DFT results

1. MgIn2GeO6 in R3, rhombohedral: r²SCAN (remark: without LO-TO splitting) top optical phonon 666 cm-1
2. ordered BeZnS0.5Te1.5 in Pmm2, orthorhombic: GGA-PBEsol (remark: without LO-TO splitting) top optical phonon 515 cm-1